| Compound | Space group | System | expt. | Method | Magnetic moment per atom [μB per atom] |
|---|---|---|---|---|---|
| Ni3Al | P-6m2 | - | Ni3Al (Pm-3m): saturation moment per atom 0.0563 μB (magnetization measurement) | GGA-PBEsol | 0.08 |
| FeSi (iron monosilicide) | #198 | with the lattice vectors of RuSi | unstrained FeSi (phase not stated): saturation moment per atom 0.1 μB (5 K, disordered alloy, per Fe atom, magnetisation measurements) | GGA-PBEsol | 0.51 |